| compound | symmetry | system | method | remark | result |
|---|---|---|---|---|---|
| β-silicon nitride | - | N_i | r2SCAN with HSE06 band edges | - | transition level above valence band (-1/-3) 3.69 eV; transition level below conduction band (-1/-3) 2.08 eV |
| (SbxBi1−x)2Se3 (x = 0.75) | Pnma, orthorhombic | random mixed crystal | r2SCAN+rVV10 | - | mean nearest neighbour distances (Sb–Se) 2.78 Å; mean nearest neighbour distances (Bi–Se) 2.88 Å |
| rhombohedral C2 O6 Sr1 Zn1(10-14) | R-3, rhombohedral | O-terminated, with O and C beneath | r2SCAN meta-GGA | - | theoretical gap at face 4.52 eV |
| hexagonal NiO2 (nickel dioxide) | P6_3mc, hexagonal | (0001) facet, O-terminated, with Ni beneath, from the bulk band edges | HSE06 hybrid DFT | - | electron affinity 6.9 eV |
| triclinic Ga1 Lu5 S9 | P-1, triclinic | S_i | r2SCAN with HSE06 band edges | further charges may be stable | transition level above valence band (+2/0) 0.57 eV; transition level below conduction band (+2/0) 2.19 eV; transition level above valence band (0/-2) 2.54 eV; transition level below conduction band (0/-2) 0.22 eV |
| tetragonal ZnCN2 (zinc cyanamide) | I-42d, tetragonal | N_Zn | r2SCAN with HSE06 band edges | - | emission width at 300 K (electron capture at charge 0) 0.50 eV |
| hexagonal Nb4 Ni1 S8(10-10) | P6_3/mmc, hexagonal | terminated by 2 Nb, with 4 S beneath | r2SCAN meta-GGA | - | surface energy 1.2 J/m2 |
| monoclinic ZrMo2O8 (zirconium molybdate) | C2/m, monoclinic | Zr_Mo | DD-RSH-CAM | - | transition level above valence band (+4/+2) 2.67 eV; transition level below conduction band (+4/+2) 3.25 eV; transition level above valence band (+2/+1) 2.83 eV; transition level below conduction band (+2/+1) 3.08 eV; transition level above valence band (-1/-2) 3.23 eV; transition level below conduction band (-1/-2) 2.69 eV |
| cubic Cu6 Se8 Sn1 W1 | F-43m, cubic | V_Sn | r2SCAN with HSE06 band edges | - | zero phonon line (hole capture at charge +1) 0.54 eV; relaxation energy (hole capture at charge +1) 0.16 eV; mean phonon energy (hole capture at charge +1) 15 meV; lower bound on the Huang Rhys factor (hole capture at charge +1) 10.2; classical barrier to nonradiative capture (hole capture at charge +1) 0.24 eV; emission peak if radiative (hole capture at charge +1) 0.38 eV |
| rhombohedral O2 Rb1 Y1 | R-3m, rhombohedral | V_O | DD-RSH-CAM | further charges may be stable | transition level above valence band (+2/+1) 3.72 eV; transition level below conduction band (+2/+1) 3.08 eV; transition level above valence band (+1/0) 5.26 eV; transition level below conduction band (+1/0) 1.55 eV |
| monoclinic Bi2 O10 Te2 W1 | C2/c, monoclinic | Co_Te | r2SCAN+rVV10 with HSE06 band edges | further charges may be stable | unpaired electrons (charge +1) 4; unpaired electrons (charge 0) 5; unpaired electrons (charge -1) 4; unpaired electrons (charge -2) 3 |
| tetragonal Be1 Cd1 Te2 | I-42d, tetragonal | N_Te | r2SCAN+rVV10 with HSE06 band edges | - | transition level above valence band (0/-1) 0.06 eV; transition level below conduction band (0/-1) 2.68 eV |
| Mg5ZnO6 | C2/m | interstitial O, in the growth that favours it most | r2SCAN with HSE06 band edges | further charges may be stable | formation energy with Fermi level in mid gap 3.63 eV |
| rhombohedral Ag1 B1 Pt1(0001) | R-3m, rhombohedral | Ag-terminated, with Pt beneath | r2SCAN meta-GGA | - | surface energy 0.8 J/m2 |
| orthorhombic Ge3 O8 Sn1 | Immm, orthorhombic | O_i | HSE06 hybrid DFT | - | zero phonon line (electron capture at charge +1) 2.49 eV; relaxation energy (electron capture at charge +1) 1.26 eV; mean phonon energy (electron capture at charge +1) 82 meV; lower bound on the Huang Rhys factor (electron capture at charge +1) 15.4; classical barrier to nonradiative capture (electron capture at charge +1) 0.30 eV; emission peak if radiative (electron capture at charge +1) 1.23 eV |
| chalcopyrite MgSnP2 | - | Mg_Sn, at the allowed chemical potentials that minimize its formation energy | r2SCAN with HSE06 band edges | further charges may be stable | formation energy with Fermi level at valence band top (charge -1) 3.04 eV; formation energy with Fermi level at valence band top (charge -2) 3.76 eV |
| Co0.5Fe1.5MnAl | Fm-3m | random alloy | r2SCAN meta-GGA | The cell didn't keep the structure that is given, since it was strained by 9%, so its values are those of a distorted form | mixing energy 24.8 meV/atom; interaction parameter 0.264 eV per shared site; net spin moment 1.84 μB/atom; density 6.50 g/cm³; volume above Vegard's law 1.7 % |
| monoclinic Ba6 O1 Si2(10-1) | P2_1/c, monoclinic | Ba-terminated, with Ba and Ba beneath | r2SCAN meta-GGA | - | outer atoms move out from slab middle (Ba) 0.01 Å |
| orthorhombic B1 C1 Cl2 N1 Sr3(101) | Pnma, orthorhombic | terminated by half a layer of Sr, with C, half a layer of Sr and Cl beneath, from the bulk band edges | r2SCAN meta-GGA | - | ionization energy 3.0 eV |
| cubic Rb2B12H12 (rubidium dodecahydro-closo-dodecaborate) | Fm-3, cubic | (331) facet, terminated by H (out of BH), with H (out of BH2), BH (out of B2H), H (out of BH), B (out of BH), B (out of B2H), B, RbH, BH (out of BH2), BH, B (out of BH) and BH2 beneath, from the bulk band edges | r2SCAN meta-GGA | - | ionization energy 7.5 eV |
| monoclinic ZrO2 | P21/c | Al on Zr's site next to Ga on Zr's site | HSE06 hybrid DFT | the host may rearrange around Al_Zr–Ga_Zr(+2); shallow levels aren't counted | highest stable charge 2 e |
| ZrCuSi | Pnma | neutral Zr vacancy, Zr-rich | r2SCAN meta-GGA | - | defect formation energy 3.7 eV |
| diamond cubic silicon | - | Ga_Si-Pt_Si complex | HSE06 hybrid DFT | - | binding energy (positive if they attract) (Ga_Si(-1) + Pt_Si(+2) → Ga_Si–Pt_Si(+1)) 1.15 eV; binding energy (positive if they attract) (Ga_Si(-1) + Pt_Si(+1) → Ga_Si–Pt_Si(0)) 0.76 eV; binding energy (positive if they attract) (Ga_Si(-1) + Pt_Si(0) → Ga_Si–Pt_Si(-1)) 0.38 eV |
| AgSnO(AsO4) | C2/c | (11-1) surface, ending in Ag over O, from the bulk band edges | HSE06 hybrid DFT | - | electron affinity 5.3 eV |